Computed values

- tetragonal Ti2WAl9 intermetallic in P4/mmm, germanium-on-aluminum substitution (Ge_Al) (site 3 of 4), 1 in every 18 substituted: DFT-PBEsol density of states within about 0.4 eV of the Fermi level 0.615 states/eV per atom
- B2 RuTi, zinc-on-titanium substitution (Zn_Ti), 25% Zn doping: DFT-r2SCAN density of states within about 0.4 eV of the Fermi level 0.599 states/eV per atom
- hexagonal tantalum arsenide in P-6m2, carbon-on-arsenic substitution (C_As), 5.56% C doping, +1.5% biaxial strain in the (0001) plane: PW91 density of states within about 0.4 eV of the Fermi level 0.259 states/eV per atom
- α-NiS in P63/mmc, (11-20) surface, 8.5 Å film: r²SCAN+rVV10 density of states within about 0.4 eV of the Fermi level 0.730 states/eV per atom
- trigonal ScAgSn intermetallic in P31m, aluminum-on-tin substitution (Al_Sn) (next to 6 Ag and 3 Sc), 1 in every 9 substituted: r²SCAN+SOC density of states within about 0.4 eV of the Fermi level 0.294 states/eV per atom
- trigonal Mo4AlCP2 in P-3m1, neutral molybdenum vacancy defect (v_Mo) (next to 3 P), periodic cell with 32 atoms: DFT-PBE density of states within about 0.4 eV of the Fermi level 0.678 states/eV per atom
- orthorhombic platinum silicide, neutral interstitial oxygen (O_i), periodic cell with 32 atoms: DFT-PBEsol density of states within about 0.4 eV of the Fermi level 0.214 states/eV per atom
- monoclinic hafnium vanadium carbide Hf2VC3 in P2/m, scandium-on-hafnium substitution (Sc_Hf) (site 2 of 3), 25% Sc doping: DFT-PBEsol density of states within about 0.4 eV of the Fermi level 0.295 states/eV per atom
- AuGa2 in Fm-3m, neutral Au vacancy, 24-atom cell: DFT-PBEsol (remark: doubtful) density of states within about 0.4 eV of the Fermi level 0.342 states/eV per atom
- rhombohedral NiAg intermetallic in R-3m, indium-on-silver substitution (In_Ag), 1 in every 16 substituted: DFT-PBE (remark: doubtful) density of states within about 0.4 eV of the Fermi level 1.017 states/eV per atom, spin polarisation near the Fermi level -8.22 %, net spin moment of the cell 0.941 μB
- orthorhombic CaGa intermetallic in Cmcm, tin-on-gallium substitution (Sn_Ga), 12.5% Sn doping: RPBE density of states within about 0.4 eV of the Fermi level 0.540 states/eV per atom
- trigonal GaB2As3 in P3m1: DFT-r2SCAN density of states within about 0.4 eV of the Fermi level 0.067 states/eV per atom